- free-standing GaSe monolayer with an Pt adatom: HSE (remark: such sites, shapes and spins missed their lab check) Δz of Pt above the outermost atomic plane (q = -2) 0.08 Å, net Bader charge of Pt in the -2 charge state -0.46 e
- free-standing GaS monolayer with an Pt adatom: HSE (remark: such sites, shapes and spins missed their lab check) Δz of Pt above the outermost atomic plane (q = 0) 0.29 Å, net Bader charge of Pt in the 0 charge state -0.27 e, overall spin moment when the charge is -1 1 μB, separation between the Pt atom and its closest neighbour, S, for q = -1 2.26 Å, Δz of Pt above the outermost atomic plane (q = -1) 0.25 Å, net Bader charge of Pt in the -1 charge state -0.28 e